Calculated properties

Crystal & Space group & Theory & Result \\
\hline
OsAgNa$_2$Cl$_8$ & P2/m, #10 & r²SCAN+rVV10 & effective hole mass m$_h$ parallel to [101] 1.1 m_e; effective hole mass parallel to b 1.4 m_e; hole mass along an axis tilted 3° from [10$\bar{1}$] 40 m_e \\
BeLiAsO$_4$ & I$\bar{4}$, #82 & r2SCAN & in-plane (ab) hole effective mass 3.6 m_e; c-axis hole mass m$_h$,c 5.6 m_e \\
TaCoLaBaO$_6$ & Cm, #8 & r²SCAN+U & hole effective mass at 26° from the normal to the bc plane 3.5 m_e; effective hole mass parallel to b 4.0 m_e; hole mass along an axis tilted 9° from [10$\bar{1}$] 15 m_e \\
MgHfO3 & R-3 & r2SCAN & in-plane (ab) hole effective mass 4.7 m_e; c-axis hole mass m$_h$,c 3.9 m_e \\
SiSeS & Cmmm, #65 & r²SCAN+rVV10 & c-axis hole mass m$_h$,c 0.45 m_e \\
Sr3CaF8 & I4/mmm & r2SCAN & in-plane (ab) hole effective mass 3.4 m_e; c-axis hole mass m$_h$,c 3.4 m_e \\
Rb2Ni2PdS4 & Fmmm & r2SCAN & a-axis hole mass m$_h$,a 2.3 m_e; effective hole mass parallel to b 4.0 m_e; c-axis hole mass m$_h$,c 37 m_e \\
PbTlTeI & R3m, #160 & r²SCAN+rVV10 & in-plane (ab) hole effective mass 0.30 m_e; c-axis hole mass m$_h$,c 0.48 m_e \\
SnLiSbCl$_6$ & P312, #149 & r²SCAN+rVV10 & in-plane (ab) hole effective mass 1.0 m_e; c-axis hole mass m$_h$,c 1.3 m_e \\
MgAg$_2$K$_2$Br$_6$ & C2/m, #12 & r²SCAN+rVV10 & effective hole mass parallel to b 0.72 m_e; a-axis hole mass m$_h$,a 1.8 m_e; hole effective mass perpendicular to the ab plane 28 m_e \\
RuRhKCl$_6$ & P312, #149 & r²SCAN+rVV10 & in-plane (ab) hole effective mass 28 m_e; c-axis hole mass m$_h$,c 14 m_e \\
ZrCe$_2$K$_3$Se$_6$ & C2/m, #12 & r²SCAN+rVV10 & effective hole mass parallel to b 2.3 m_e; hole mass along an axis tilted 9° from [101] 9.8 m_e; hole mass along an axis tilted 13° from [10$\bar{1}$] 29 m_e \\
C11H13ClN2O5S & P-1 & r²SCAN+rVV10 & effective mass of holes at 11° to the b-axis 5.3 m_e; hole effective mass at 12° from the normal to the bc plane 18 m_e; hole effective mass m$_h$* at 15° from [001] 29 m_e \\
Na3MnIn3S8 & R-3m & r2SCAN & in-plane (ab) hole effective mass 0.78 m_e; c-axis hole mass m$_h$,c 20 m_e \\
Li3Ho3ZrS8 & R-3m & r2SCAN & in-plane (ab) hole effective mass 2.3 m_e; c-axis hole mass m$_h$,c 0.50 m_e \\
CuKCs$_4$O$_2$S & P4/mmm, #123 & r²SCAN+rVV10 & in-plane (ab) hole effective mass 1.8 m_e; c-axis hole mass m$_h$,c 30 m_e \\
monoclinic Li$_2$Al$_2$SeS$_3$ & C2 & r2SCAN & hole effective mass m$_h$* at 17° from [100] 0.98 m_e; effective hole mass parallel to b 4.4 m_e; m$_h$ at 17° to the (001) plane normal 4.6 m_e \\
C$_{11}$H$_{14}$ClN$_3$O & P2$_1$, #4 & r²SCAN+rVV10 & effective hole mass parallel to b 2.1 m_e; a-axis hole mass m$_h$,a 40 m_e \\
rhombohedral TlAgFe$_2$Cl$_8$ & R$\bar{3}$ & r²SCAN+U+rVV10 & in-plane (ab) hole effective mass 12 m_e; c-axis hole mass m$_h$,c 22 m_e \\
U$_5$Rb$_4$O$_{16}$Cl$_2$ & P2$_1$/c, #14 & r2SCAN & hole effective mass m$_h$* at 2° from [001] 4.8 m_e; effective hole mass parallel to b 5.2 m_e \\
InCuY$_2$Te$_4$ & Cmcm, #63 & r²SCAN+rVV10 & effective hole mass parallel to b 0.35 m_e; a-axis hole mass m$_h$,a 0.53 m_e; c-axis hole mass m$_h$,c 1.8 m_e \\
Ti$_6$Bi$_7$BaO$_{24}$ & P1, #1 & r2SCAN & effective mass of holes at 18° to the b-axis 2.1 m_e; hole effective mass m$_h$* at 18° from [100] 5.2 m_e \\
C$_{10}$H$_8$AgCuN$_5$O$_8$ & P$\bar{1}$, #2 & r²SCAN+rVV10 & effective hole mass parallel to b 6.9 m_e \\
Ca$_2$RbIO$_6$ & Pnnm, #58 & r2SCAN & effective hole mass parallel to b 7.2 m_e; c-axis hole mass m$_h$,c 8.1 m_e; a-axis hole mass m$_h$,a 19 m_e \\
UNa$_4$S$_5$ & I4/m, #87 & r2SCAN & in-plane (ab) hole effective mass 5.9 m_e; c-axis hole mass m$_h$,c 5.5 m_e \\
C4H10I3NZr & P-1 & r²SCAN+rVV10 & hole mass along an axis tilted 3° from [110] 1.1 m_e; hole mass along an axis tilted 6° from [1$\bar{1}$0] 3.8 m_e; hole effective mass perpendicular to the ab plane 26 m_e \\
ordered VI$_{1.5}$Br$_{1.5}$ & Pm, #6 & r²SCAN+U+rVV10 & c-axis hole mass m$_h$,c 1.6 m_e; m$_h$* (⊥ bc plane) 2.5 m_e; effective hole mass parallel to b 2.5 m_e \\
RuCr$_2$Se$_4$ & P$\bar{1}$, #2 & r2SCAN & m$_h$ at 13° to the (001) plane normal 0.55 m_e; hole mass along an axis tilted 13° from [1$\bar{1}$0] 1.6 m_e; effective hole mass m$_h$ parallel to [110] 6.6 m_e \\
Tl3ErBr6 & C2 & r²SCAN+rVV10 & effective hole mass parallel to b 0.74 m_e; hole effective mass at 4° from the normal to the bc plane 1.2 m_e; hole effective mass m$_h$* at 4° from [001] 3.3 m_e \\
SrAs$_2$ & P2$_1$/c, #14 & r²SCAN+rVV10 & hole effective mass m$_h$* at 19° from [100] 0.53 m_e; effective hole mass parallel to b 0.67 m_e; m$_h$ at 19° to the (001) plane normal 2.4 m_e \\
IrZnTeO$_6$ & P$\bar{3}$1c, #163 & r2SCAN & in-plane (ab) hole effective mass 1.9 m_e \\
AlLi$_2$Na$_3$Si$_2$O$_8$ & Cmce, #64 & r2SCAN & a-axis hole mass m$_h$,a 8.2 m_e; c-axis hole mass m$_h$,c 14 m_e; effective hole mass parallel to b 39 m_e \\